Simulation summary

We ran RPA@PBEsol//r2SCAN+rVV10 on a 4-atom zinc nucleus on the surface of monolayer MoS2 (non-reacted adsorption configuration) (remark: not checked against measurements; its convergence wasn't tested) and found that its energy of the heaped or upright form less the flat-lying form is -0.04 eV.

When the 12 non-hydroxyl O atoms (those within 4 Å of the defect) at interstitial H (charge +1; as a hydroxyl; nearest metals Ga at 2.5 Å, In at 2.6 Å, Ga at 2.6 Å, In at 2.7 Å and In at 2.8 Å) in amorphous InGaZnO_x (In/Ga/Zn molar ratio 3/2/1) is calculated with DFT-r2SCAN (remark: not checked against measurements; a learned potential made the glass; without the cell's charged background, about 0.2 eV higher per unit of positive charge), the mean initial-state O 1s binding-energy shift (relative to the same atoms without the defect) is 0.03 eV.

We ran HSE06 on r2SCAN geometries on a Zn atom (bonded to 6 O; to 4 O without the defect; 2.53 Å from the defect) at interstitial H (charge +1; as a hydroxyl; nearest metals Zn at 2.3 Å, Zn at 2.4 Å, In at 2.5 Å, Zn at 2.5 Å and Zn at 2.6 Å) in amorphous indium zinc oxide with an atomic In:Zn ratio of 1:2 (remark: such values missed their lab check; a learned potential made the glass) and found that its quadrupole coupling C_Q of ⁶⁷Zn is -16.7 MHz.

When the reaction CuCl(PMe3)2* + H* (on O) → Cu vacancy holding 1 H + CuCl(PMe3)2(g) at a top Cu atom (originally bonded to 1 O) on bare Cu2O(111) (1.24 nm² cell) is calculated with RPBE//r2SCAN+rVV10 (remark: not checked against measurements; a state may be metastable; its electronic state is in doubt), the desorption energy of the etch product is 0.58 eV.